Calculated properties

Calculations on the band of the bend of OH bonded to Si (mixed with the motion of the slab's own bonds; the 3rd highest in wavenumber of 3 such; 2 modes per cell) at the reacting site after the step O-H* + O-MoOCl3* → (O)2MoOCl2* + HCl (earlier: MoOCl4 binds at O-H and loses Cl as HCl) on amorphous SiO2 surface with 4.1 OH groups per nm² (1.5 nm² supercell) with rev-vdW-DF2 (remark: not checked against measurements; one small patch, and a learned potential made the glass; the product may have lower forms) yield an infrared band strength per cell for out-of-plane polarisation of 55 km/mol.